According to r²SCAN+rVV10, ML-MoS2 with a substitutional Cl density of 8.6 nm⁻² on S sites (1.40 nm² supercell) (remark: a rebuilt layer, which a real surface needn't reach) has an energy of the slab's highest occupied electronic state, with the vacuum level at zero of -4.92 eV and a conduction band minimum of the slab relative to vacuum of -4.49 eV.